Calculated properties

[HSE06] PbZrO3 (Pbam), Y on Zr's site (remark: this charge state isn't settled): shortest Y–O bond length, q = +1 = 2.18 Å, Y off-site displacement, q = +1 = 0.05 Å, shortest Y–O bond length, q = -1 = 2.17 Å, Y off-site displacement, q = -1 = 0.02 Å
[PBEsol on HSE06 geometries] monoclinic HfO2 (P21/c), C atom occupying an O lattice site (C_O), charge -1, spin 1/2, on the O site with 4 Hf at a mean 2.20 Å, about C1 symmetry, nucleus: Hf with 6 O at 2.04 to 2.27 Å and 1 C at 2.27 Å, 2.27 Å from the atom with the most spin (remark: this charge is never the stable one; the isotropic part lacks core polarization): isotropic hyperfine coupling constant of ¹⁷⁷Hf = 108 MHz, axial part (A∥ − A_iso)/2 of the ¹⁷⁷Hf hyperfine tensor = 17.1 MHz
[ωB97M-V//r2SCAN+rVV10] amorphous Al2O3 with 7.2 OH/nm², reaction PH3 → PH2* + H* (with the H going to the surface's O), surface cell area 1.11 nm² (remark: not checked against measurements; one patch of a glass that a learned potential made; other bonds change too; the slab has a lower form): reaction energy from the separated reactants to the adsorbed products = 0.06 eV
[PBE0-D3(BJ)/SMD//B3LYP-D4 with 12 explicit outer waters] aqueous conversion of [Ti(OH)4(H2O)2] and NH3 into [Ti(NH3)(OH)4] with elimination of 2 H2O (remark: not checked against measurements, and ωB97M-V/SMD's mean absolute error on binding constants is 1.8 log units): log_10 K (25 °C) = 4.4
[transition-state theory on optB88-vdW//r2SCAN+rVV10] bare C54-TiSi2(001), HfCl4 adsorbed on a full inhibitor layer of ethanol (bound by EtOH → C2H5O* + H*; 5.1 per nm²), 1.57 nm² cell (remark: not checked against measurements; the slab has a lower form; with estimated vibrations): log10 of the rate coefficient for molecular desorption in s⁻¹ at 150 °C = 12.3
[HSE06 ΔSCF on r2SCAN+rVV10 geometries] hydroxylated α-cristobalite SiO2(101) (single silanols, 4.9 OH/nm²), O atom (in C4H10AlO4; bonded to 2 O) of the adsorbed product of the step O-AlMe(OiPr)* + O3 → O-AlMe(OCMe2-OOOH)* (earlier: AlMe2(OiPr) monomer binds at O-H and loses Me as CH4), adsorbed at an areal density of 0.61/nm² (remark: not checked against measurements; the product may have lower forms; less sure, as electrons probably drifted into a level that the hole pulls down): core-level O 1s binding-energy shift (relative to O bonded to 2 O in gaseous O3) = -7.10 eV
[rev-vdW-DF2] Ta(N(CH3)2)2 adsorbed on N-terminated ε-TaN(10-11): nearest-neighbour Ta_ads–N_surf distance = 1.98 Å, shortest Ta_ads–Ta_surf distance = 2.83 Å, nearest-neighbour N_ads–Ta_surf distance = 2.19 Å, tantalum–carbon bond length in the adsorbate = 2.68 Å, maximum Ta-N bond length within the adsorbate = 2.18 Å, maximum C-N bond length within the adsorbate = 1.48 Å
[HSE06 on r2SCAN geometries] a-InGaZnO4 at a low density of 5.24 g/cm³, Ga atom (bonded to 4 O; 3.33 Å from the defect) at an O vacancy holding one H (charge +1; as H on metal; the missing O was bonded to 1 In, 1 Ga and 1 Zn; nearest metals In at 2.1 Å, Zn at 2.4 Å, Ga at 3.3 Å, In at 3.5 Å and Zn at 3.7 Å) (remark: such values missed their lab check; a learned potential made the glass; includes a lasting rearrangement of the glass): ⁷¹Ga quadrupole coupling constant (C_Q) = 15.2 MHz
[r2SCAN+rVV10//rev-vdW-DF2] the reaction Ru(CH3C(CH2)CH3)F4* → RuF4* + CH3C(CH2)CH3* on Al-terminated RuAl(100) (remark: this method puts whole depositions too far uphill): reaction energy with each species adsorbed separately = 0.77 eV
[r2SCAN-D4//ωB97X-D3(BJ)] gaseous Co(CO)2(NO)(N2), name: dicarbonyl(dinitrogen)(nitrosyl)cobalt (remark: not checked against measurements): adiabatic IE = 8.32 eV, EA (vertical) = 0.83 eV, adiabatic electron affinity (AEA) with the anion as a loose complex of fragments = 1.29 eV
[r2SCAN+rVV10] bare wz-ZnO(10-10), reaction Zn(CF3COO)* + CF3COOH(g) → Zn(CF3COO)2* + H* (on O) at a top Zn atom (originally bonded to 3 O), 1.34 nm² supercell (remark: not checked against measurements; a state may be metastable): energy change on ligand uptake = -2.06 eV
[rev-vdW-DF2] CoH(PF3) adsorbed on Co/Si-terminated CoSi(100): total net Bader charge summed over the adsorbate atoms = -0.49 e, adsorption-induced work function change at a coverage of one adsorbate per 1.17 nm² = 0.38 eV, highest harmonic wavenumber of the adsorbate = 1278 cm⁻¹
[r2SCAN+rVV10] antipolar orthorhombic (Pbca) HfO2 with Sc on 6.25% of the cation sites, compensating vacancies on 1.56% of the O sites and uncompensated vacancies on 1.56% of the O sites, stress-free, one quasi-random Hf30Sc2O62 cell (remark: not checked against measurements): shortest lattice parameter of the pseudocubic cell = 4.992 Å, intermediate pseudocubic lattice parameter = 5.047 Å, long-axis lattice parameter of the pseudocubic cell = 5.212 Å
[PBE0-D3(BJ)/SMD//B3LYP-D4 with 12 explicit outer waters] the aqueous equilibrium [MoO2(C3H2O4)(OH)(H2O)]⁻ ⇌ [MoO3(C3H2O4)(H2O)]²⁻ + H⁺, ligand, in any protonation state: malonate (remark: the same calculation in ωB97M-V/SMD missed its lab check; the method's mean absolute error on like measurements is 2.2 log units): acid ionization constant (pK_a) at 25 °C = -0.4
[scalar-relativistic CCSD(T)] isolated neutral Co–Pt atom pair, b = 0 trajectory on the lowest electronic state found, as a function of relative translational energy (remark: not checked against measurements; lacks spin-orbit coupling, which matters here): distance of closest approach at 30 eV = 1.325 Å, distance of closest approach at 100 eV = 1.081 Å
[PBE0-D3(BJ)/SMD//B3LYP-D4] OH⁻-mediated Si–O bond scission in aqueous Si(OH)3-OGa(OH)2(H2O) (a molecular model of gallium silicate), 3 additional explicit H₂O, etchant at 1 mol L⁻¹, alternative pathway (associative) rather than the lowest found (remark: this method missed its lab check; the metal has fewer neighbors than in many solids, so may react far more easily than its film; the metal may hold too few waters; forms with a further bridge, which can be much lower, were left out): Gibbs energy of activation at 25 °C taken as the largest increase from the reactants or any preceding minimum = 101.4 kJ mol⁻¹
[r2SCAN on r2SCAN+rVV10 geometries] GaAs(110), with one OH on each top Ga and one H on each top As, Cl atom (in Cl3Hf; bonded to Hf; Cl-Hf 2.36 Å) of the adsorbed product of the step O-H* + HfCl4 → O-HfCl3* + HCl, coverage 0.74 per nm² (remark: the surface is metastable, as it has a lower form; the product may have lower forms): Q_Bader of Cl (ground state) = -0.65 e, Bader charge on Cl in the core-hole state, including the charge of the hole = 0.09 e, screening electrons gained by the adsorbate with the core hole (Bader count, which overstates charge transfer) = 0.18
[r²SCAN] O vacancy decorated with 2 H near the interface of amorphous SiO2 on amorphous InGaZnO4 (model no. 2), 0.5 Å into the a-InGaZnO4 from interface 1 (remark: one site in one model; includes a wider rearrangement of the stack; a lower structure may be missing; the passivant doesn't stay bonded at the defect; binding against interstitial H probably comes from the glass's unlike sites, not an attraction; a nearby site is lower; a lower state of another sort isn't counted; an unsure charge correction; not checked against measurements): binding energy of 2 H atoms relative to separate interstitials 5.0 Å into amorphous SiO2 (positive if bound), Fermi level in the middle of the amorphous InGaZnO4 band gap = 1.28 eV
[r2SCAN+rVV10] bare CoSi2(111), ending in a Si-Co-Si trilayer, N atom (in C6H18N3Si; bonded to 2 C and Si, and to Si of the surface; one of 2 alike) of reacted SiH(NMe2)3 (split into C6H18N3Si (on Co and Si) and H (on Co)), coverage 0.91 per nm² (remark: other products may be lower): shortest N–C bond length = 1.48 Å, longest N-C bond distance = 1.49 Å, nitrogen–silicon bond length = 1.92 Å, N(adsorbate)-Si(surface) bond distance = 2.01 Å, z coordinate relative to the highest non-hydrogen atom of the slab without adsorbate = 2.1 Å
[rev-vdW-DF2//r2SCAN+rVV10] clean Cu(111), HfI4 adsorbed on a full inhibitor layer of pyridine (bound by pyridine → C5H4N* + ½ H2; 4.7 per nm²), less one molecule per cell,, surface cell area 1.48 nm² (remark: not checked against measurements; the inhibitors move aside, over an unknown barrier): ΔE_ads for the molecularly adsorbed state (negative = stable) = -1.13 eV
[LAK on r2SCAN geometries] a-InGaZnO (In:Ga:Zn = 1:3:2), O atom (bonded to 2 Ga and 2 Zn at 1.95 to 2.06 Å), pristine structure from quench run 3 (remark: such values missed their lab check; a learned potential made the glass; the sign means little, as η is near 1): ¹⁷O QCC (C_Q) = -1.54 MHz
[PBE0-D3(BJ)/SMD//B3LYP-D4 with 12 explicit outer waters] NO3⁻ binding to [Co(H2O)6]³⁺ in water (giving [Co(NO3)(H2O)5]²⁺ + H2O), ligand, in any protonation state: nitrate (remark: the same calculation in ωB97M-V/SMD missed its lab check; the method's mean absolute error on like measurements is 2.2 log units): log10 K_assoc at T = 25 °C = 2.3
[ωB97X-D3(BJ)] reactant complex of the gas-phase reaction Al(CH3CH(CH3)O)(CH3)2 + Si(NH2)(OSiH3)3 → Al(CH3)2(NH2) + Si(OSiH3)3(OCH(CH3)2), singlet; second reactant: a molecular model of an amino group on oxide; surface modeled: silicon oxynitride: Si-O internuclear distance for the bond formed in going from reactants to products = 3.04 Å, Mayer bond order of the Si–O bond formed in the reaction = 0.00
[r2SCAN+rVV10] polar orthorhombic ZrO2 (space group Pca2₁), stress-free, single domain, axis 1 the long one and 3 along the polarization as counted from fluorite: clamped-ion piezoelectric constant e33 = 0.66 C m⁻², internal-relaxation part of the piezoelectric stress coefficient e33 = -2.33 C m⁻², clamped-ion C33 = 423 GPa